First-principles data

formula; symmetry; system; functional; remark; substitution energy [eV]
monoclinic IrRh2Al3; C2/m, no. 12; Ge_Al center (next to 2 Ir and 6 Rh), 1 in 12; TPSS; doubtful: it includes the strain energy of another functional's geometry; 1.76
monoclinic Pt3TeS3Se2; Cm, no. 8; Fe_Pt center (next to 3 S, 1 Se and 2 Te), 1 in 9; rev-vdW-DF2; -; 0.26
rhombohedral SnCdSeTe; R3m, no. 160; Ga_Sn center, 1 in 7; PET-OMAD-S (machine-learned potential); doubtful: it includes the strain energy of another functional's geometry; 0.39
Sn5Ge2Si5; Pmm2; Ga substituting for Si (site 4 of 5), 1 in 10; r2SCAN; doubtful: it includes the strain energy of another functional's geometry; -0.21
cubic Mg3ZnO4; Pm-3m, no. 221; In_Zn center, 1 in 4; AM05; doubtful: it includes the strain energy of another functional's geometry; 2.14
triclinic MoTe4Br; P-1, no. 2; Sb_Te center (site 1 of 4), 1 in 16; MACE-MPA-0+D3(BJ) (machine-learned potential); doubtful: it relaxed to a cell whose proportions differ from the given one's by over 8%; 0.30
GeSi2C2Sn; P3m1; Sb substituting for Ge, 1 in 9; rVV10; doubtful: it includes the strain energy of another functional's geometry; 1.63
Sn4S5Se2Te; Cm; I substituting for Se, 1 in 4; PBE; -; -0.06
monoclinic WMoSi4; P2, no. 3; Ge_Si center (site 4 of 8), 1 in 24; PBEsol; doubtful: it includes the strain energy of another functional's geometry; 0.76
cubic MgZn3O4; Pm-3m, no. 221; N_O center (next to 2 Mg and 4 Zn), 1 in 16; PBE; doubtful: it includes the strain energy of another functional's geometry; 4.59
trigonal InGa3Te2Se2; P3m1, no. 156; Ge_Ga center (next to 1 Ga and 3 Se), 1 in 12; PET-OMat-S+D3(BJ) (machine-learned potential); -; 1.15
trigonal Ti3VAl2C2; P3m1, no. 156; Mn_Ti center (site 3 of 3), 1 in 12; PET-OMat-S (machine-learned potential); -; 1.24